DFT results

orthorhombic Sn2Mg5Ge2 (#64); r2SCAN; volume: 21.7 A^3/atom
Rh3PdSb2 (Pmc21); r2SCAN; volume: 16.5 A^3/atom
monoclinic Cu2Mg2Ba (#12); r2SCAN; volume: 24.7 A^3/atom
tetragonal IrRh2LaB (#123); r2SCAN; volume: 15.6 A^3/atom
Sc3Pt2Si3 (Cmcm); r2SCAN; volume: 17.1 A^3/atom
tetragonal CuRbCl2F (#140); r2SCAN; volume: 21.7 A^3/atom
monoclinic Au4CuBa7 (#8); r2SCAN; volume: 40.4 A^3/atom
hexagonal AlCuHf4N2 (#187); r2SCAN; volume: 15.3 A^3/atom
monoclinic PdCuTe2 (#12); r2SCAN; volume: 22.7 A^3/atom
orthorhombic CrLaS3 (#62); r2SCAN; volume: 19.8 A^3/atom
orthorhombic SrAgNaBr4 (#74); r2SCAN+rVV10; volume: 31.4 A^3/atom
orthorhombic MgLaRbS3 (#63); r2SCAN+rVV10; volume: 28.9 A^3/atom
hexagonal Zn6AgSc (#187); r2SCAN; volume: 15.6 A^3/atom
trigonal MoFr3Cl6 (#163); r2SCAN+U+rVV10; volume: 41.1 A^3/atom
orthorhombic Ga2Cu3Ni3 (#47); r2SCAN; volume: 11.5 A^3/atom
tetragonal In2Ag9Mg (#123); r2SCAN; volume: 18.1 A^3/atom